Calculated properties

- hydroxylated monoclinic HfO2(-111) surface with 2.3 terminal and 2.3 bridging OH groups per nm², reaction Ru(tmm)(CO)3 → Ru(tmm)(CO)2* + CO (Ru(tmm)(CO)3 = tricarbonyl(trimethylenemethane)ruthenium), 1.31 nm² cell, gas at 10 Pa: transition-state theory on optB88-vdW//r²SCAN+rVV10 (remark: r2SCAN+rVV10 missed its lab check on sticking probabilities) log10 of the net rate per site in s⁻¹, ignoring competing reactions (150 °C) -7.6, log10 of the net rate per site in s⁻¹, ignoring competing reactions (250 °C) -6.3, log10 of the net rate per site in s⁻¹, ignoring competing reactions (350 °C) -5.4, log10 of the net rate per site in s⁻¹, ignoring competing reactions (450 °C) -4.8
- bare W(110) surface, reaction TaCl5 → TaCl4* + Cl* at a full inhibitor layer of butanethiol (bound by BuSH → C4H9S* + ½ H2; 6.1 per nm²), 1.48 nm² cell, gas at 10 Pa: transition-state theory on optB88-vdW//r²SCAN+rVV10 (remark: not checked against measurements; a higher saddle may lie on the way; an unconfirmed saddle; the inhibitors move aside, over an unknown barrier; the product can fall back, so it assumes a further step that takes 1 s; with estimated vibrations) log10 of the net rate per site in s⁻¹, ignoring competing reactions (250 °C) -34.9, log10 of the net rate per site in s⁻¹, ignoring competing reactions (400 °C) -30.3, log10 of the net rate per site in s⁻¹, ignoring competing reactions (550 °C) -27.3
- bare Cu(111), reaction [C7H5O2]* + HfCl4 → Cl* + [C7H5O2]HfCl3* at a full inhibitor layer of benzoic acid (bound by PhCOOH → C7H5O2* + ½ H2; 5.4 per nm²), less one molecule per cell,, 1.48 nm² cell, gas at 10 Pa: transition-state theory on r²SCAN+rVV10 (remark: not checked against measurements; from a constrained structure, not a true saddle; the top may be a constrained point on the way into the layer; with estimated vibrations) log10 of the net rate per site in s⁻¹, ignoring competing reactions (150 °C) -8.1, log10 of the net rate per site in s⁻¹, ignoring competing reactions (250 °C) -6.5, log10 of the net rate per site in s⁻¹, ignoring competing reactions (350 °C) -5.4
- a-SiO2 with an OH site density of 4.1 sites/nm², reaction O-H* + Ta(NtBu)(NMe2)3 → O-Ta(NHtBu)(NMe2)3* (Ta(NtBu)(NMe2)3 = (tert-butylimido)tris(dimethylamido)tantalum) at a full inhibitor layer of (dimethylamino)trimethylsilane (bound by SiMe3(NMe2) + H* → SiC3H9* + C2H7N; 2.8 per nm²), less one molecule per cell,, 1.45 nm² cell, gas at 10 Pa: transition-state theory on r²SCAN+rVV10 (remark: not checked against measurements; one patch of a glass that a learned potential made; the product can fall back, so it assumes a further step that takes 1 s; the slab has a lower form; with estimated vibrations) log10 of the net rate per site in s⁻¹, ignoring competing reactions (150 °C) -3.4, log10 of the net rate per site in s⁻¹, ignoring competing reactions (250 °C) -6.1, log10 of the net rate per site in s⁻¹, ignoring competing reactions (350 °C) -7.9